Calculated properties

Q: What does SevenNet-0 (machine-learned potential) give for Pd(Cu) in Cu2Ir (P-3m1) (1 in every 18 substituted)?
A: The substitution energy is -0.18 eV.

Q: What does DFT-LDA give for Cl(Se) (site 1 of 4) in 4Ha-NbSe2 (1 in every 24 substituted) (remark: doubtful: it includes the strain energy of another functional's geometry)?
A: The substitution energy is -1.29 eV.

Q: What does GGA-PBEsol give for Ti(Cr) (site 2 of 2) in TaCr3Cu2S8 (P2/m) (1 in every 6 substituted) (remark: not the ground state)?
A: The substitution energy is -2.25 eV.

Task: estimate the r2SCAN meta-GGA result for Bi(V) (site 2 of 3) in SnV3O8 (P2) (1 in every 6 substituted).
Answer: substitution energy 4.31 eV

Task: estimate the DFT-LDA result for Zn(Ga) in AlGaAg2O4 (I-4) (1 in every 4 substituted) (remark: doubtful: it includes the strain energy of another functional's geometry).
Answer: substitution energy 2.29 eV

Q: What does GGA-PBEsol give for Ag(Ti) (site 1 of 3) in Al8TaTi3 (Amm2) (1 in every 9 substituted)?
A: The substitution energy is 1.55 eV.

Q: What does PET-OMat-S (machine-learned potential) give for S(Se) in Th2N2Se (P-3m1) (1 in every 6 substituted)?
A: The substitution energy is -0.28 eV.

Q: What does GGA-PBEsol give for Br(Te) in ordered Mg0.75Hg0.25Te (P-43m) (1 in every 16 substituted)?
A: The substitution energy is -0.09 eV.

Task: estimate the optPBE-vdW result for Sr substituting for Y in YScAl2N4 (R3m) (1 in 4) (remark: doubtful: it includes the strain energy of another functional's geometry).
Answer: substitution energy 3.81 eV

Task: estimate the DFT-LDA result for Se(Pb) in pyrite-type PbO2 (Pa-3) (1 in every 8 substituted) (remark: doubtful: it includes the strain energy of another functional's geometry).
Answer: substitution energy 1.28 eV

Task: estimate the PET-MAD-S 1.6+D3(BJ) (machine-learned potential) result for Te(Se) (site 7 of 7) in Sn3GeSSe7 (P3m1) (1 in every 28 substituted).
Answer: substitution energy 0.66 eV

Task: estimate the DFT-LDA result for Cu(Co) in Co2UGe2 (I4/mmm) (1 in every 10 substituted) (remark: doubtful: it includes the strain energy of another functional's geometry).
Answer: substitution energy 0.64 eV

Q: What does PET-OMAD-S (machine-learned potential) give for Li substituting for Au in Hf3Ir2Au3 (P-62m) (1 in 9)?
A: The substitution energy is 0.51 eV.

Q: What does r2SCAN meta-GGA give for Sn(Pb) (next to 3 S and 3 Se) in Pb5S2Se2Te (Cm) (1 in every 15 substituted)?
A: The substitution energy is 0.58 eV.

Q: What does vdW-DF2 give for Se(Te) (site 1 of 4) in MoTiTe4 (P-3m1) (1 in every 24 substituted) (remark: doubtful: it includes the strain energy of another functional's geometry)?
A: The substitution energy is -0.83 eV.

Q: What does optB88-vdW give for W(Ge) in thortveitite-type Sc2Ge2O7 (1 in every 6 substituted) (remark: doubtful: it includes the strain energy of another functional's geometry)?
A: The substitution energy is 0.34 eV.

Q: What does BEEF-vdW give for Se(As) in SrAsH (P21/m) (1 in every 16 substituted) (remark: doubtful: it includes the strain energy of another functional's geometry)?
A: The substitution energy is -0.12 eV.

Task: estimate the vdW-DF3-opt1 result for Si(Ge) (site 2 of 3) in Ta3Ti3Ge4 (C2) (1 in every 12 substituted) (remark: doubtful: it includes the strain energy of another functional's geometry).
Answer: substitution energy -0.36 eV

Q: What does HSE06 hybrid DFT give for Zr(Sc) in Pt2ScSi2 (P4/nmm) (1 in every 8 substituted) (remark: doubtful: it includes the strain energy of another functional's geometry)?
A: The substitution energy is 0.07 eV.

Task: estimate the DFT-LDA result for Re(Ti) in alpha-PbO2-type TiO2 (1 in every 8 substituted) (remark: doubtful: it includes the strain energy of another functional's geometry).
Answer: substitution energy 6.15 eV

Q: What does HSE06 hybrid DFT give for Mo(Nb) (16-fold site) in Nb (P63/mmc) (1 in every 36 substituted)?
A: The substitution energy is 0.87 eV.

Q: What does DFT-LDA give for C(O) (5-fold site) in orthorhombic SnCd2O4 (1 in every 16 substituted) (remark: doubtful: it includes the strain energy of another functional's geometry)?
A: The substitution energy is 8.02 eV.

Task: estimate the GGA-PBEsol result for Ca(Co) in cubic Laves phase Co2Ti (1 in every 16 substituted).
Answer: substitution energy 4.15 eV

Q: What does DFT-LDA give for Ge(Sn) in Sn2Al3ZnCa3 (P31m) (1 in every 12 substituted) (remark: doubtful: it includes the strain energy of another functional's geometry)?
A: The substitution energy is -0.12 eV.